DFT results

Cs2TeBr3Cl3 [Fmm2] by r²SCAN (remark: doubtful: it includes the strain energy of another functional's geometry) => mixing enthalpy with respect to Fm$\bar{3}$m Cs$_2$TeCl$_6$ and Fm$\bar{3}$m Cs$_2$TeBr$_6$ 3.767 meV atom⁻¹
Cs$_2$TeBr$_5$Cl [I4mm, no. 107] by r²SCAN (remark: doubtful: it includes the strain energy of another functional's geometry) => mixing enthalpy with respect to Fm$\bar{3}$m Cs$_2$TeCl$_6$ and Fm$\bar{3}$m Cs$_2$TeBr$_6$ 2.204 meV atom⁻¹
Cs2TeBrCl5 [I4mm] by r²SCAN (remark: doubtful: it includes the strain energy of another functional's geometry) => mixing enthalpy with respect to Fm$\bar{3}$m Cs$_2$TeCl$_6$ and Fm$\bar{3}$m Cs$_2$TeBr$_6$ 2.487 meV atom⁻¹